SrPdAuAs2, (100) film, about 9 Å thick (on the ordered crystal's own axes), with Ag for the outermost Au; DFT (PBEsol); mean distance to the nearest neighbour 2.645 Å; height between the outermost atoms 6.869 Å; distance from a replaced site to the nearest atom of the rest of the film 2.598 Å
In4GaTe4Se in Imm2, (100) surface, 8.5 Å film; DFT (PBEsol); mean distance to the nearest neighbour 2.845 Å; distance between the film's outermost nuclei 7.384 Å; shortest distance between two atoms 2.589 Å